First-principles data

r2SCAN+rVV10 predicts that the band of the antisymmetric C-H stretch of CH3 bonded to N (the 3rd highest in wavenumber of 3 such; 3 modes per cell) at the reacting site after the step N-H* + Hf(NMe2)4 → N-Hf(NMe2)3* + HNMe2 on a-Si3N4 with 4.3 NH2 sites/nm² and 4.3 NH sites/nm² (computational cell 1.2 nm² in area) (remark: such values missed their lab check in r2SCAN+rVV10; one small patch, and a learned potential made the glass; the product may have lower forms) has a minimum harmonic wavenumber among the band's modes of 2935 cm⁻¹, a highest harmonic frequency in the band of 2963 cm⁻¹, a harmonic wavenumber for polarization perpendicular to the surface of 2961 cm⁻¹ and an ω_harm (E ∥ surface) of 2940 cm⁻¹.

RPBE//rev-vdW-DF2 predicts that the reaction SiH3N(CH3)2* → N(CH3)2* + SiH3* on the Co/Si termination of CoSi(100) precovered by acac at 2.6 per nm² (1.56 nm² cell, acac: acetylacetonate) (remark: only an estimate, as no saddle converged; it binds differently on the clean surface; the clean surface's cell may differ in width) has a change in transition-state energy from the clean surface, with both energies relative to the gas of 1.61 eV.

HISS predicts that oxygen-vacancy–sulfur complex near the interface of an amorphous La2O3 film on amorphous SiO2 (within non-crystalline La2O3, 1.8 Å from interface no. 1) (remark: one site in one model; the passivant doesn't stay bonded at the defect; the defect moves or rebonds away from this site; includes a wider rearrangement of the stack; an unsure charge correction; its depth differs with its charge; the same calculation in HSE06 missed its lab check) has a trap energy ET − EV for the +6/+2 transition, with respect to the a-La2O3 valence band of 2.80 eV.

DFT-r2SCAN gives an O atom (bonded to 2 Ga and 2 Zn at 1.90 to 2.10 Å) in amorphous gallium zinc oxide with an atomic Ga:Zn ratio of 5:1 (quenched structure 8, no defects) (remark: such values missed their lab check; a learned potential made the glass) a ¹⁷O QCC (C_Q) of 2.17 MHz and an EFG asymmetry parameter η of 0.53.

rev-vdW-DF2 predicts that the elementary step HCHO* → HCO* + H* on Mo(110) precovered with 2.3 cyclopentadienyl groups per nm² (slab area 1.75 × 10⁻¹⁴ cm² per cell) (remark: this method missed its lab check on clean surfaces' barriers; any barrier to entering the layer is left out) has an ETS − E(gas-phase reactant) of -2.00 eV.

DFT-r2SCAN predicts that a near-interface N dangling bond back-bonded to two Si for Si3N4 on polar Al0.25Ga0.75N faces (Si3N4/Al0.25Ga0.75N interface #2 (N-polar, (000-1)), 2.6 Å on the amorphous Si3N4 side) (remark: one site in one model; the same calculation in HSE06 missed its lab check) has an ε(+1/0) − E_VBM, Al0.25Ga0.75N of 1.36 eV and an ε(0/-1) − E_VBM, Al0.25Ga0.75N of 1.76 eV.

r2SCAN on HSE06 geometries gives B on Al's site next to Sc on Al's site in wurtzite AlN (space group P63mc) (charge -1, spin 1/2, about C1 symmetry, nucleus: B with 4 N at 1.55 to 1.72 Å, part of the defect, 3.14 Å from the atom with the most spin) (remark: in a test radical the isotropic part was over 25% off the all-electron value) an a_iso(¹¹B) of 66.8 MHz and an axial part b of the boron-11 hyperfine tensor (where A∥ = a + 2b) of 2.54 MHz.

ωB97X-D3(BJ) predicts that the reactant complex of the gas-phase ligand exchange Ir(EtCp)(CO)2 + Al(CH3)3 → Ir(CH3)(CO)2 + Al(EtCp)(CH3)2 (multiplicity = 1) has a ΔS with respect to the free reactants at 298 K and 1 bar of -198.3 J/(mol K), an additional inter-reactant Ir–Al bond distance of 2.72 Å, a Mayer bond index of the additional Ir–Al bond joining the two reactants of 0.34 and a total Hirshfeld charge of the reactant 1 fragment of 0.39 e.

DFT-HSE06 gives a Si vacancy with added H near the interface of SiO2 on 4H-SiC(11-20) (d = 2.3 Å into 4H-SiC from interface 1) (remark: one site in one model; the defect moves or rebonds away from this site; a broken-symmetry spin state; the passivant doesn't stay bonded at the defect; its rebonding leaves an atom further out short of a bond; its depth differs with its charge; not checked against measurements) a binding energy Eb referenced to an isolated H atom, positive for a bound state, with the defect charge unchanged at 0 of 3.72 eV.

r2SCAN+rVV10 gives Nb_4/ML-MoSe2 (ML = monolayer) (most stable cluster geometry obtained, surface reaction not included) (remark: this method missed its lab check; rests on an intact structure that is metastable against reacting with the surface) an E_frag (2 + 2 atoms, fragments adsorbed) of 4.30 eV.

r2SCAN ΔSCF on r2SCAN+rVV10 geometries gives a Si atom (in C6H18BiClSbSi2; bonded to 3 C and Sb; one of 2 alike) of the adsorbed product of the step O-BiCl2* + Sb(SiMe3)3 → O-BiCl(Sb(SiMe3)2)* + SiMe3Cl (earlier: BiCl3 binds at O-H and loses Cl as HCl) on α-cristobalite SiO2(101) with 4.9 single silanols per nm² (coverage 0.61 per nm²) (remark: not checked against measurements; the product may have lower forms) an initial-state part of the Si 2p3/2 shift (relative to Si bonded to 3 C and Sb in gaseous Sb(SiMe3)3) of 0.57 eV.

PBEsol + Landauer transport predicts that Co at the Σ3 (112) symmetric tilt boundary with a [1-10] tilt axis in fcc copper (occupying Cu lattice sites, 6.39 solutes per nm²) (remark: the same calculation in r2SCAN missed its lab check on pure metals' clean boundaries; the solute hardly binds there; the solute's site lies off the boundary plane; the functionals differ widely on the added resistance; what a magnetic solute adds depends strongly on the functional; may not be converged) has an AR_↑ of 0.268 fΩ m² and a spin-down specific resistance of 1.33 fΩ m².

DFT-HSE06 gives the Al_Si defect near the interface of SiO2 with the polar faces of Al0.25Ga0.75N (1.7 Å deep in a-SiO2 beyond interface no. 1 (metal-polar Al0.25Ga0.75N(0001)), site bound to 4 O) (remark: one site in one model; shallow levels aren't counted) a most stable defect charge state with the Fermi energy at the valence-band maximum of Al0.25Ga0.75N of 1 e and a charge state with the lowest formation energy for EF at the CBM of Al0.25Ga0.75N of -1 e.

r2SCAN+rVV10 gives (001)-oriented polar orthorhombic Hf0.5Zr0.5O2 (space group Pca2_1) between short-circuited oxygen-terminated IrO2(100) electrodes (8 cation planes thick, ordered alloy, rutile IrO2 strained to fit the film, abrupt single-domain model, polarization counted from cubic fluorite, with 1/2 O removed and 1/2 F added for each outermost cation at its top interface, polarized toward the top interface) (remark: not checked against measurements; an electrode reconstructed; the film became distorted at an interface) a normal component of the zero-field polarization for the geometry of the film's central layers, measured from centrosymmetric cubic fluorite of 34.5 μC/cm2, an electric displacement field at the center of the film of 29.9 μC/cm2 and an out-of-plane strain εzz in the middle of the film (vs. bulk at the same in-plane lattice constants) of 0.4 %.

PBEsol ΔSCF on r2SCAN+rVV10 geometries predicts that a C atom (bonded to 2 C and 2 Co) of intact adsorbed dicobalt hexacarbonyl tert-butylacetylene on hydroxylated (-111) surface of monoclinic HfO2 with 2.3 terminal and 2.3 bridging OH groups per nm² (coverage 0.76 × 10¹⁴ cm⁻²) (remark: its lab check passed, but had no case like this; less sure, as electrons probably drifted into a level that the hole pulls down) has a C 1s core ionization energy (relative to the vacuum level of the surface with no adsorbate, calibrated using one experimental peak) of 290.33 eV.

transition-state theory with Eckart tunneling on r2SCAN-D4//ωB97X-D3(BJ) predicts that the gas-phase addition Nb((CH3)3CN)(N(CH3)2)3 + BH3 → NbH(BH2NC(CH3)3)(N(CH3)2)3 (remark: not checked against measurements; in ωB97M-V at 300 °C it's limited by collisions, so only an upper bound; part of the path wasn't followed, so the barrier may be higher; a lower saddle may exist; overstated, as the saddle lies below the reactants; may be far slower at low pressure; the pair may be trapped as a complex) has a log₁₀[k∞(100 °C)/(cm³ molec⁻¹ s⁻¹)] of -9.2, a log₁₀[k∞(200 °C)/(cm³ molec⁻¹ s⁻¹)] of -9.2, a log₁₀[k∞(300 °C)/(cm³ molec⁻¹ s⁻¹)] of -9.1 and a log₁₀[k∞(400 °C)/(cm³ molec⁻¹ s⁻¹)] of -9.1.